Calculated properties

crystal; space group; method; result
NaAgCuF₆; P4₂nm, tetragonal; r²SCAN shifted to the HSE06 gap; "long-wavelength limit of the optical refractive index n∞ 1.92; high-frequency dielectric constant 3.68; refractive index at 589 nm 2.19; optical anisotropy Δn in the long-wavelength limit 0.012; birefringence at a wavelength of 589 nm 0.038; threshold energy for direct absorption of 1 per micrometer 2.28 eV"
CsBeI₃; C2/m, monoclinic; r²SCAN+rVV10; K0 12 GPa